First-principles data

Task: estimate the HSE result for Cu2Ti3Nb2O12 (C2).
Answer: calculated lowest direct bandgap 2.20 eV, calculated band-gap energy (incl. SOC) 1.99 eV, crystallographic density Dx 4.53 g/cm³ and decomposition energy (negative if stable) 23 meV atom⁻¹